Relaxed structures from a DFT study of Al(CH3CH(CH2)CH3)(EtCp) adsorbed on Al-terminated Ni2Al3(10-11)

They can include metastable forms and reference structures, such as a clean host or a free molecule. Learned potentials proposed many of the starting structures, and made any amorphous part.

A slab (Al97C11H18Ni48), relaxed in rev-vdW-DF2 with the first 80 atoms held:
174
Lattice="14.4624 0 0 -5.5086 13.3723 0 0 0 27.5" pbc="T T F"
Al 3.022 0.398 6
Al 11.372 2.069 6
Al 5.26 3.741 6
Al -0.852 5.412 6
Al 7.498 7.084 6
Al 1.386 8.755 6
Al 9.737 10.427 6
Al 3.625 12.099 6
Al 5.679 1.039 6.107
Al 8.526 1.554 6.054
Al -0.432 2.711 6.107
Al 2.414 3.226 6.054
Al 7.918 4.382 6.107
Al 10.764 4.897 6.054
Al 1.806 6.054 6.107
Al 4.652 6.569 6.054
Al 10.156 7.725 6.107
Al -1.46 8.24 6.054
Al 4.044 9.397 6.107
Al 6.891 9.912 6.054
Al -2.068 11.068 6.107
Al 0.779 11.583 6.054
Al 6.283 12.74 6.107
Al -5.333 13.255 6.054
Ni 1.365 1.507 7.418
Ni 9.716 3.178 7.418
Ni 3.604 4.85 7.418
Ni -2.508 6.521 7.418
Ni 5.842 8.193 7.418
Ni -0.27 9.864 7.418
Ni 8.081 11.536 7.418
Ni 1.969 13.207 7.418
Ni 10.133 0.478 7.528
Ni 4.022 2.149 7.528
Ni 12.372 3.821 7.528
Ni 6.26 5.492 7.528
Ni 0.148 7.164 7.528
Ni 8.498 8.835 7.528
Ni 2.386 10.507 7.528
Ni -3.725 12.178 7.528
Al 5.819 0.945 8.839
Al -0.292 2.617 8.839
Al 8.058 4.288 8.839
Al 1.946 5.96 8.839
Al 10.296 7.631 8.839
Al 4.184 9.303 8.839
Al -1.928 10.974 8.839
Al 6.423 12.646 8.839
Al 2.973 0.43 8.892
Al 8.477 1.587 8.946
Al 11.324 2.102 8.892
Al 2.365 3.258 8.946
Al 5.212 3.773 8.892
Al 10.716 4.929 8.946
Al -0.9 5.445 8.892
Al 4.604 6.601 8.946
Al 7.45 7.116 8.892
Al -1.508 8.273 8.946
Al 1.338 8.788 8.892
Al 6.843 9.944 8.946
Al 9.689 10.459 8.892
Al 0.73 11.616 8.946
Al 3.577 12.131 8.892
Al -5.381 13.287 8.946
Ni 10.275 0.383 10.257
Ni 4.163 2.054 10.257
Ni 12.514 3.726 10.257
Ni 6.402 5.397 10.257
Ni 0.29 7.069 10.257
Ni 8.64 8.74 10.257
Ni 2.529 10.412 10.257
Ni -3.583 12.083 10.257
Ni 12.932 1.025 10.366
Ni 6.82 2.696 10.366
Ni 0.708 4.368 10.366
Ni 9.058 6.04 10.366
Ni 2.946 7.711 10.366
Ni -3.166 9.383 10.366
Ni 5.185 11.054 10.366
Ni -0.927 12.726 10.366
Al 8.604 1.51 11.637
Al 2.48 3.16 11.63
Al 4.738 6.514 11.649
Al -1.388 8.174 11.647
Al 6.968 9.866 11.649
Al 0.865 11.525 11.645
Al 2.946 0.464 11.745
Al 5.803 0.953 11.705
Al 8.027 4.304 11.705
Al 10.863 4.833 11.691
Al 1.928 5.967 11.713
Al 10.287 7.641 11.7
Al 4.16 9.326 11.726
Al -1.97 11.003 11.739
Al 6.423 12.655 11.694
Al -5.227 13.19 11.71
Al 11.273 2.118 11.779
Al -0.353 2.662 11.776
Al 5.171 3.79 11.78
Al -0.928 5.472 11.828
Al 7.41 7.149 11.783
Al 1.304 8.805 11.775
Al 9.633 10.479 11.759
Al 3.545 12.161 11.789
Ni 13.108 0.947 13.173
Ni 1.284 1.507 13.226
Ni 6.985 2.563 13.202
Ni 0.896 4.235 13.201
Ni 9.199 5.955 13.164
Ni 3.124 7.586 13.202
Ni -2.992 9.283 13.175
Ni 5.367 10.95 13.227
Ni -0.745 12.587 13.191
Ni 9.62 3.273 13.252
Ni 3.524 4.891 13.279
Ni -2.636 6.552 13.307
Ni 5.764 8.265 13.292
Ni -0.342 9.888 13.276
Ni 8 11.644 13.299
Ni 1.884 13.276 13.292
Al 2.915 0.231 14.411
Al 5.519 1.096 14.435
Al 8.88 1.375 14.387
Al 2.733 2.948 14.361
Al 7.837 4.421 14.448
Al 4.911 6.394 14.43
Al 10.044 7.863 14.434
Al -1.233 8.033 14.434
Al 7.245 9.736 14.399
Al 9.835 10.596 14.434
Al 1.044 11.396 14.426
Al 6.156 12.897 14.406
Al 11.479 2.227 14.453
Al 5.282 3.736 14.496
Al 1.73 6.067 14.469
Al 7.504 7.07 14.51
Al 1.391 8.708 14.485
Al 3.971 9.441 14.481
Al -2.033 11.036 14.548
Al 3.628 12.083 14.504
Al -0.864 5.346 14.566
Al -0.244 2.657 14.699
Al 10.766 4.865 14.658
Al -5.33 13.238 14.785
Al 12.409 3.903 16.412
H 9.813 5.612 16.473
C -0.023 0.583 16.72
C -0.022 2.139 16.69
H 6.92 11.736 16.674
C 10.711 5.138 16.941
H 0.952 2.568 16.983
H 0.856 0.164 17.25
H 9.728 2.506 17.178
H 8.34 3.624 17.267
H 11.309 6.018 17.252
C 13.169 0.239 17.432
C 13.297 2.607 17.647
C 7.201 12.2 17.648
H 9.161 11.231 17.655
C 9.222 3.249 17.817
C 12.549 1.344 17.915
C 10.152 4.404 18.19
C 8.265 11.304 18.291
H 6.28 12.201 18.255
H 7.881 10.284 18.444
H 11.619 1.307 18.491
H -0.804 3.078 18.58
H 8.564 5.841 18.582
H 8.855 2.732 18.716
H 11.001 3.982 18.761
C 9.431 5.403 19.103
H 8.577 11.707 19.267
H 10.098 6.226 19.4
H 9.066 4.911 20.018

A slab (Al97C11H18Ni48), relaxed in rev-vdW-DF2 with the first 80 atoms held:
174
Lattice="14.4624 0 0 -5.5086 13.3723 0 0 0 27.5" pbc="T T F"
Al 3.022 0.398 6
Al 11.372 2.069 6
Al 5.26 3.741 6
Al -0.852 5.412 6
Al 7.498 7.084 6
Al 1.386 8.755 6
Al 9.737 10.427 6
Al 3.625 12.099 6
Al 5.679 1.039 6.108
Al 8.526 1.554 6.054
Al -0.432 2.711 6.108
Al 2.414 3.226 6.054
Al 7.918 4.382 6.108
Al 10.764 4.897 6.054
Al 1.806 6.054 6.108
Al 4.652 6.569 6.054
Al 10.156 7.725 6.108
Al -1.46 8.24 6.054
Al 4.044 9.397 6.108
Al 6.891 9.912 6.054
Al -2.068 11.068 6.108
Al 0.779 11.583 6.054
Al 6.283 12.74 6.108
Al -5.333 13.255 6.054
Ni 1.365 1.507 7.418
Ni 9.716 3.178 7.418
Ni 3.604 4.85 7.418
Ni -2.508 6.521 7.418
Ni 5.842 8.193 7.418
Ni -0.27 9.864 7.418
Ni 8.081 11.536 7.418
Ni 1.969 13.207 7.418
Ni 10.133 0.478 7.528
Ni 4.022 2.149 7.528
Ni 12.372 3.821 7.528
Ni 6.26 5.492 7.528
Ni 0.148 7.164 7.528
Ni 8.498 8.835 7.528
Ni 2.386 10.507 7.528
Ni -3.725 12.178 7.528
Al 5.819 0.945 8.839
Al -0.292 2.617 8.839
Al 8.058 4.288 8.839
Al 1.946 5.96 8.839
Al 10.296 7.631 8.839
Al 4.184 9.303 8.839
Al -1.928 10.974 8.839
Al 6.423 12.646 8.839
Al 2.973 0.43 8.892
Al 8.477 1.587 8.946
Al 11.324 2.102 8.892
Al 2.365 3.258 8.946
Al 5.212 3.773 8.892
Al 10.716 4.929 8.946
Al -0.9 5.445 8.892
Al 4.604 6.601 8.946
Al 7.45 7.116 8.892
Al -1.508 8.273 8.946
Al 1.338 8.788 8.892
Al 6.843 9.944 8.946
Al 9.689 10.459 8.892
Al 0.73 11.616 8.946
Al 3.577 12.131 8.892
Al -5.381 13.287 8.946
Ni 10.275 0.383 10.257
Ni 4.163 2.054 10.257
Ni 12.514 3.726 10.257
Ni 6.402 5.397 10.257
Ni 0.29 7.069 10.257
Ni 8.64 8.74 10.257
Ni 2.529 10.412 10.257
Ni -3.583 12.083 10.257
Ni 12.932 1.025 10.366
Ni 6.82 2.696 10.366
Ni 0.708 4.368 10.366
Ni 9.058 6.04 10.366
Ni 2.946 7.711 10.366
Ni -3.166 9.383 10.366
Ni 5.185 11.054 10.366
Ni -0.927 12.726 10.366
Al 8.599 1.498 11.64
Al 10.851 4.84 11.643
Al 4.737 6.531 11.63
Al -1.369 8.2 11.646
Al -5.263 13.202 11.647
Al 5.808 0.954 11.688
Al -0.322 2.633 11.725
Al 2.496 3.17 11.651
Al 8.045 4.302 11.705
Al 1.931 5.975 11.716
Al 7.408 7.128 11.742
Al 10.253 7.658 11.738
Al 6.994 9.839 11.705
Al -1.935 10.979 11.696
Al 0.876 11.511 11.704
Al 6.414 12.647 11.694
Al 2.925 0.455 11.777
Al 11.285 2.12 11.789
Al 5.18 3.804 11.782
Al -0.929 5.47 11.776
Al 1.302 8.803 11.831
Al 4.124 9.34 11.769
Al 9.651 10.504 11.759
Al 3.54 12.171 11.779
Ni 13.097 0.899 13.229
Ni 7.003 2.6 13.196
Ni 0.893 4.258 13.211
Ni 9.26 5.918 13.192
Ni 3.14 7.597 13.204
Ni 5.818 8.266 13.224
Ni -3.012 9.258 13.169
Ni 5.33 10.924 13.159
Ni -0.796 12.628 13.184
Ni 1.262 1.557 13.289
Ni 9.619 3.227 13.293
Ni 3.532 4.911 13.281
Ni -2.557 6.58 13.276
Ni -0.347 9.971 13.3
Ni 7.953 11.569 13.292
Ni 1.836 13.252 13.26
Al 5.591 1.12 14.409
Al 8.8 1.304 14.396
Al 2.681 3.05 14.432
Al 7.81 4.505 14.438
Al 11.05 4.714 14.42
Al 5.026 6.385 14.361
Al 7.615 7.239 14.407
Al -1.185 8.118 14.433
Al 9.616 10.27 14.434
Al -2.253 11.121 14.419
Al 6.103 12.788 14.412
Al -5.042 12.995 14.396
Al 3.018 0.396 14.495
Al 11.375 2.057 14.505
Al -0.515 2.772 14.476
Al 5.276 3.738 14.502
Al -0.803 5.436 14.487
Al 1.767 6.133 14.475
Al 10.2 7.703 14.546
Al 3.532 11.962 14.452
Al 1.438 8.813 14.581
Al 4.189 9.253 14.674
Al 0.775 11.601 14.723
Al 6.915 9.914 14.774
Al 2.46 10.447 16.378
H 5.859 0.507 16.588
C 4.723 9.248 16.697
C 6.172 9.816 16.704
H -0.578 11.408 16.73
H 7.666 12.271 16.683
C 0.481 11.727 16.844
H 4.676 8.176 16.956
H 6.886 9.136 17.216
H 2.713 13.345 17.245
C 0.54 13.153 17.421
C 6.049 11.104 17.461
C 3.902 10.115 17.701
H 0.809 11.037 17.659
C 7.225 12.011 17.669
H 11.692 0.531 17.94
C 7.422 0.124 17.99
C 4.811 11.26 17.988
H -1.563 13.217 18
H 8.027 11.428 18.166
H 7.46 1.173 18.323
C 4.937 0.021 18.445
C 6.947 13.292 18.448
H 13.367 0.529 18.539
H 3.582 9.582 18.614
H 4.511 12.11 18.603
H 4.964 1.054 18.825
H 2.14 12.856 18.859
H -0.457 12.709 19.302
H 6.584 13.074 19.463

A slab (Al97C11H18Ni48), relaxed in rev-vdW-DF2 with the first 80 atoms held:
174
Lattice="14.4624 0 0 -5.5086 13.3723 0 0 0 27.5" pbc="T T F"
Al 3.022 0.398 6
Al 11.372 2.069 6
Al 5.26 3.741 6
Al -0.852 5.412 6
Al 7.498 7.084 6
Al 1.386 8.755 6
Al 9.737 10.427 6
Al 3.625 12.099 6
Al 5.679 1.039 6.108
Al 8.526 1.554 6.054
Al -0.432 2.711 6.108
Al 2.414 3.226 6.054
Al 7.918 4.382 6.108
Al 10.764 4.897 6.054
Al 1.806 6.054 6.108
Al 4.652 6.569 6.054
Al 10.156 7.725 6.108
Al -1.46 8.24 6.054
Al 4.044 9.397 6.108
Al 6.891 9.912 6.054
Al -2.068 11.068 6.108
Al 0.779 11.583 6.054
Al 6.283 12.74 6.108
Al -5.333 13.255 6.054
Ni 1.365 1.507 7.418
Ni 9.716 3.178 7.418
Ni 3.604 4.85 7.418
Ni -2.508 6.521 7.418
Ni 5.842 8.193 7.418
Ni -0.27 9.864 7.418
Ni 8.081 11.536 7.418
Ni 1.969 13.207 7.418
Ni 10.133 0.478 7.528
Ni 4.022 2.149 7.528
Ni 12.372 3.821 7.528
Ni 6.26 5.492 7.528
Ni 0.148 7.164 7.528
Ni 8.498 8.835 7.528
Ni 2.386 10.507 7.528
Ni -3.725 12.178 7.528
Al 5.819 0.945 8.839
Al -0.292 2.617 8.839
Al 8.058 4.288 8.839
Al 1.946 5.96 8.839
Al 10.296 7.631 8.839
Al 4.184 9.303 8.839
Al -1.928 10.974 8.839
Al 6.423 12.646 8.839
Al 2.973 0.43 8.892
Al 8.477 1.587 8.946
Al 11.324 2.102 8.892
Al 2.365 3.258 8.946
Al 5.212 3.773 8.892
Al 10.716 4.929 8.946
Al -0.9 5.445 8.892
Al 4.604 6.601 8.946
Al 7.45 7.116 8.892
Al -1.508 8.273 8.946
Al 1.338 8.788 8.892
Al 6.843 9.944 8.946
Al 9.689 10.459 8.892
Al 0.73 11.616 8.946
Al 3.577 12.131 8.892
Al -5.381 13.287 8.946
Ni 10.275 0.383 10.257
Ni 4.163 2.054 10.257
Ni 12.514 3.726 10.257
Ni 6.402 5.397 10.257
Ni 0.29 7.069 10.257
Ni 8.64 8.74 10.257
Ni 2.529 10.412 10.257
Ni -3.583 12.083 10.257
Ni 12.932 1.025 10.366
Ni 6.82 2.696 10.366
Ni 0.708 4.368 10.366
Ni 9.058 6.04 10.366
Ni 2.946 7.711 10.366
Ni -3.166 9.383 10.366
Ni 5.185 11.054 10.366
Ni -0.927 12.726 10.366
Al 8.604 1.505 11.644
Al 10.862 4.838 11.624
Al -1.396 8.178 11.643
Al -5.261 13.202 11.644
Al 5.787 0.962 11.713
Al -0.312 2.636 11.722
Al 2.502 3.181 11.652
Al 8.029 4.302 11.709
Al 1.927 5.987 11.741
Al 4.753 6.522 11.705
Al 7.394 7.149 11.708
Al 6.99 9.849 11.715
Al -1.963 10.989 11.715
Al 0.848 11.526 11.662
Al 3.526 12.173 11.75
Al 6.388 12.665 11.716
Al 2.935 0.454 11.788
Al 11.29 2.123 11.779
Al 5.175 3.801 11.79
Al -0.915 5.463 11.77
Al 10.225 7.676 11.772
Al 1.277 8.808 11.759
Al 4.137 9.332 11.756
Al 9.651 10.503 11.781
Ni 9.26 5.898 13.119
Ni 13.11 0.916 13.198
Ni 6.995 2.592 13.194
Ni 0.911 4.249 13.215
Ni -2.548 6.539 13.227
Ni 3.119 7.616 13.214
Ni 5.788 8.273 13.222
Ni -3.034 9.237 13.216
Ni 5.322 10.945 13.182
Ni -0.769 12.602 13.239
Ni 1.285 1.565 13.296
Ni 9.635 3.219 13.273
Ni 3.57 4.965 13.342
Ni -0.398 9.93 13.265
Ni 7.95 11.583 13.267
Ni 1.851 13.275 13.261
Al 7.595 7.166 14.341
Al 8.77 1.37 14.425
Al 2.743 3.053 14.419
Al 11.044 4.7 14.413
Al -1.221 8.074 14.432
Al 1.374 8.76 14.443
Al 3.603 12.08 14.427
Al -5.048 13 14.394
Al 3.024 0.385 14.51
Al 5.576 1.143 14.454
Al 11.382 2.039 14.489
Al -0.502 2.76 14.474
Al 5.346 3.849 14.496
Al 7.892 4.471 14.464
Al -0.804 5.412 14.483
Al 1.766 6.111 14.505
Al 9.578 10.249 14.465
Al -2.257 11.109 14.455
Al 1.031 11.397 14.452
Al 6.205 12.778 14.467
Al 10.272 7.534 14.635
Al 4.028 9.396 14.631
Al 4.91 6.574 14.662
Al 6.885 9.887 14.782
C 4.664 8.997 16.522
Al 8.892 8.518 16.582
C 6.12 9.542 16.674
C 4.824 7.501 16.759
H -2.64 9.263 16.84
H 3.961 6.877 17.033
C 6.919 8.401 17.344
H 3.965 9.421 17.269
H 6.152 10.472 17.264
H 5.974 5.109 17.447
H 8.454 5.643 17.374
C 6.062 7.235 17.359
H 11.411 6.929 17.673
C -2.912 9.099 17.908
C 6.397 5.941 18.041
H -1.422 7.506 18.101
C 10.033 9.289 18.051
H 9.784 10.366 18.101
C 7.877 5.684 18.314
C -2.498 7.672 18.272
H 7.313 8.593 18.365
H -2.373 11.151 18.423
H -1.032 9.987 18.594
C -2.119 10.123 18.726
H 8.016 4.723 18.83
H 8.319 6.467 18.949
H 5.838 5.928 18.996
H 9.696 8.856 19.014
H -2.706 7.472 19.337
H -2.346 10.022 19.8
